Computed values

We ran optB86b-vdW on a bilayer of H-WSeTe (Se-W-Te from the bottom) on H-WSeTe (Te-W-Se from the bottom) in AbA CbC stacking (sites lettered from the bottom, anions in capitals) (remark: not checked against measurements; sensitive to the choice of valence shells) and found that its ΔE_tot w.r.t. AbA BaB stacking is 14.05 meV per unit cell and its spacing of the atomic planes bounding the van der Waals gap is 3.168 Å.